Computed values

At the PET-MAD-S 1.6 (machine-learned potential) level, SrZn2AlSi (space group No. 107) shows a lowest zone-centre optic mode frequency (negative when imaginary) of 79.38 1/cm.

At the rigid-ion Morse (force field) level, Sr2Sn3O8 (space group No. 12) shows a lowest zone-centre optic mode frequency (negative when imaginary) of 103.2 1/cm.

According to SevenNet-l3i5 (machine-learned potential), Cs2GeF2Cl4 (space group No. 139) has a lowest zone-centre optic mode frequency (negative when imaginary) of -27.29 1/cm.

At the DFT (PBEsol) level, potassium hexabromoiridate(IV) (K2IrBr6) (space group No. 12) shows a lowest zone-centre optic mode frequency (negative when imaginary) of 10.87 1/cm.

According to MACE-MPA-0 (machine-learned potential), In2Ti2O7 (space group No. 12) has a lowest zone-centre optic mode frequency (negative when imaginary) of 105.3 1/cm.

According to rVV10, Hf2SSe3 (space group Pmn21) has a lowest zone-centre optic mode frequency (negative when imaginary) of 16.66 1/cm.

According to DFT (PBEsol), Sr2ScO3F (space group P4/nmm) has a lowest zone-centre optic mode frequency (negative when imaginary) of 49.41 1/cm.

At the PET-OMAD-S (machine-learned potential) level, Mg3Y3Rh2Zn (space group No. 189) shows a lowest zone-centre optic mode frequency (negative when imaginary) of 96.39 1/cm.

According to MEAM (force field), Fe3Co5 (space group No. 156) has a lowest zone-centre optic mode frequency (negative when imaginary) of 51.30 1/cm.

At the PET-MAD-S 1.6 (machine-learned potential) level, MgZn4S4Te (space group R3m) shows a lowest zone-centre optic mode frequency (negative when imaginary) of 37.07 1/cm.

According to PET-OMAD-S (machine-learned potential), Ti3Bi (space group No. 140) has a lowest zone-centre optic mode frequency (negative when imaginary) of 61.04 1/cm.

At the DFT (PBEsol) level, La3RhPt2Sn3 (space group P-62m) shows a lowest zone-centre optic mode frequency (negative when imaginary) of 80.78 1/cm.

At the DFT (PBEsol) level, Y6AsN2S2 (space group C2/m) shows a lowest zone-centre optic mode frequency (negative when imaginary) of 110.8 1/cm.

According to PET-OMat-S (machine-learned potential), ordered Ba0.5Sr0.5Au2 (space group No. 71) has a lowest zone-centre optic mode frequency (negative when imaginary) of 30.55 1/cm.

According to EAM (force field), Fe3Pd5 (space group P4/mmm) has a lowest zone-centre optic mode frequency (negative when imaginary) of 60.52 1/cm.

At the DFT (PBEsol) level, Sc5PdGa4 (space group No. 123) shows a lowest zone-centre optic mode frequency (negative when imaginary) of 67.10 1/cm.

At the PET-MAD-S 1.6 (machine-learned potential) level, ZrAu2Ga (space group No. 225) shows a lowest zone-centre optic mode frequency (negative when imaginary) of 77.93 1/cm.

According to PET-OMat-S (machine-learned potential), Co3Al4 (space group No. 166) has a lowest zone-centre optic mode frequency (negative when imaginary) of 147.1 1/cm.

According to DFT (PBEsol), AuAgCuIn3 (space group No. 12) has a lowest zone-centre optic mode frequency (negative when imaginary) of 20.21 1/cm.

At the PET-OMat-S (machine-learned potential) level, Hf6In5Sb (space group Cmmm) shows a lowest zone-centre optic mode frequency (negative when imaginary) of 64.55 1/cm.

At the DFT (PBEsol) level, MnCo5Ga2 (space group No. 139) shows a lowest zone-centre optic mode frequency (negative when imaginary) of 160.1 1/cm.

At the DFT (PBEsol) level, TiCoAl (space group No. 194) shows a lowest zone-centre optic mode frequency (negative when imaginary) of 54.38 1/cm.

At the DFT (PBEsol) level, Hf2PtSi2 (space group P4/mbm) shows a lowest zone-centre optic mode frequency (negative when imaginary) of 81.07 1/cm.

At the DFT (PBEsol) level, LaRuPdSi2 (space group I-4m2) shows a lowest zone-centre optic mode frequency (negative when imaginary) of 122.4 1/cm.